Crystal  System  Method  Remark  Strongest-binding-site segregation energy, relative to the most stable site in bulk Rh (negative if bound) [eV]
Ru at the Σ9 (114)[1-10] symmetric tilt grain boundary in fcc Rh  0.82 solute atoms per nm²  PBEsol  the same calculation in r2SCAN missed its lab check  -0.06